Calculated properties

Compound; Symmetry; Case; Theory; Remark; Calculated bandgap [eV]
tetragonal CsMgAgTe2; I-4m2, tetragonal; -; HSE06; -; 2.46
tetragonal MgMo2Si2; P4/mbm, tetragonal; -; LDA (VWN); -; 0.00
HfTa2; P-6m2; on the lattice of HfZr2; HSE06; -; 0.00
Ba2NiGe; R3m; on the lattice of Ba2PdGe; BEEF-vdW; -; 0.00
Ta3Ru; Cmcm; -; HSE06; -; 0.00
rhombohedral In3Ga4P6As; R3m, rhombohedral; -; optB88-vdW; -; 0.56
WSn2SSe5; P3m1; -; r2SCAN+rVV10; -; 0.00
rhombohedral Y2InS; R-3m, rhombohedral; on the lattice of Sc2InS; HSE06; -; 0.00
orthorhombic SO2Cl2; Fdd2, orthorhombic; at 6 GPa; HSE06+D3; -; 5.89
triclinic Na2YKI5Br; P1, triclinic; -; revM06; -; 6.24
monoclinic V2Se5; C2/c, monoclinic; -; HSE06; doubtful; 0.71
γ-Ge3N4; Fd-3m, cubic; +1% uniaxial strain along [001]; GLLB-SC; -; 3.62
tetragonal Ta8Al; I4/mmm, tetragonal; +1% biaxial strain in the (001) plane; HSE06; -; 0.00
hexagonal LiCaP; P-6m2, hexagonal; -; HSE06; -; 1.06
hexagonal RbCdP; P-6m2, hexagonal; -; PBEsol; -; 0.17
trigonal Ga3Al3TeSe2S3; P31m, trigonal; +1% biaxial strain in the (0001) plane; TASK; -; 2.24